Computed values

We ran DFT-r2SCAN on the (010) surface of Nb2IrPdSi2 (space group Pmc21) (7.3 Å film) and found that its mean distance to the nearest neighbour is 2.487 Å, its distance between the film's outermost nuclei is 5.838 Å and its shortest distance between two atoms is 2.383 Å. When NaAgCdSe2 (space group P3m1) is calculated with PET-MAD-S 1.6 (machine-learned potential), the shear modulus (Hill average) is 14.46 GPa, the Young's modulus (Hill average) is 37.89 GPa, the elastic constant C11 is 67.51 GPa, the elastic constant C12 is 32.02 GPa, the elastic constant C13 is 17.40 GPa and the elastic constant C33 is 43.39 GPa. When Pd₂AgGa (space group P4/mmm) is calculated with DFT (LDA), the density of states within about 0.2 eV of the Fermi level is 0.298 states/eV per atom and the mean Fermi velocity is 8.345 10⁵ m/s. We ran DFT-PBEsol on HgZn₄S₃Te₂ (space group Cm) and found that its transverse speed of sound in a polycrystal is 2.111 km/s and its elastic Debye temperature is 245.7 K. We ran DFT-HSE06 on the (001) SrTeO₄ surface (space group C2/c) (4.1 Å film) and found that its electron affinity is 3.6 eV. We ran DFT-r2SCAN on a Nb substitutional on Ta in TaVMo₆ (space group P4/mmm) (1 in 4) and found that its lattice constant a is 4.449 Å, its lattice constant c is 6.295 Å, its mean distance from the doped site to its 8 nearest neighbours is 2.739 Å and its change in volume per atom is 0.018 %. When Ti₂MnRh₂AuAlGa (space group I2₁2₁2₁) is calculated with DFT-HSE06, the volume is 14 Å³/atom. We ran PET-MAD-S 1.6 (machine-learned potential) on Pt8Ge (space group I4/mmm) (remark: without LO-TO splitting) and found that its highest zone-center phonon is 171 cm-1. When Ti₂Ta₄Nb (space group P1̄) is calculated with vdW-DF3-opt2, the density of states within about 0.2 eV of the Fermi level is 1.447 states/eV per atom. We ran PET-OMAD-S (machine-learned potential) on ZnGaAsS (space group R3m) and found that its volume is 21 Å³/atom. We ran DFT-PBEsol on the (112̄0) Pb₅STe₄ surface (space group R3̄m) (4.5 Å film) and found that its ionization potential is 4.7 eV. When LiScIrSb (space group F4̄3m) is calculated with DFT-r2SCAN, the lattice constant a is 6.417 Å, the density is 9.197 g/cm³, the mean distance to the nearest neighbour is 2.779 Å and the shortest distance between two atoms is 2.779 Å. When BaCa2La3Ge3Sn3 (space group C2) is calculated with DFT-r2SCAN, the density of states within about 0.4 eV of the Fermi level is 0.624 states/eV per atom and the energy of mixing from CaLaGeSn and BaLaGeSn in the Amm2 structure is 13.97 meV/atom. When a neutral Y-on-Ir antisite in Y₂VIr₃ (space group R3̄m) (24-atom cell) is calculated with DFT-PBEsol, the density of states within about 0.4 eV of the Fermi level is 0.649 states/eV per atom. We ran r2SCAN+rVV10 on a H substitutional on O (site 3 of 4) in Ruddlesden–Popper Ca₃Mn₂O₇ (space group Cmc2₁) (1 in 28) (remark: not the ground state; doubtful: it includes the strain energy of another functional's geometry) and found that its substitution energy is 2.8 eV. When LiC2HO2 (space group P-1) is calculated with DFT-HSE06, the theoretical widest gap near the Fermi level is 4.592 eV and the theoretical gap between filled and empty levels is 4.592 eV. When the (001) CrPdAs surface (space group Pnma) (7.5 Å film) is calculated with DFT-PBEsol, the mean distance to the nearest neighbour is 2.466 Å, the distance between the film's outermost nuclei is 5.832 Å and the shortest distance between two atoms is 2.402 Å. When Mo₃Cu₄Al₄ (space group Cm) is calculated with DFT-HSE06, the density of states within about 0.4 eV of the Fermi level is 0.332 states/eV per atom. When a Sn substitutional on In in Y₆RuIn₂ (space group P31m) (1 in 6) is calculated with r2SCAN+SOC (remark: doubtful: it includes the strain energy of another functional's geometry), the substitution energy is -0.9 eV. When the (110) Sc₄RuAg₃ surface (space group P4/mmm) (9.2 Å film) is calculated with DFT-HSE06, the density of states within about 0.2 eV of the Fermi level is 0.603 states/eV per atom. We ran DFT-PBEsol on the (11-20) surface of Hf3TiAs4 (space group P3m1) (9.3 Å film) and found that its mean distance to the nearest neighbour is 2.546 Å, its distance between the film's outermost nuclei is 7.972 Å and its shortest distance between two atoms is 2.414 Å. When a neutral N vacancy (site 1 of 5) in Ta3W5C3N5 (space group Pm) (32-atom cell) is calculated with TM, the density of states within about 0.4 eV of the Fermi level is 0.450 states/eV per atom. We ran rVV10 on Sn₄TeS₇ (space group Fmm2) and found that its formation energy is -0.4 eV/atom. When Ta₃TiMo₅ (space group Cm) is calculated with DFT-r2SCAN, the volume is 16 Å³/atom.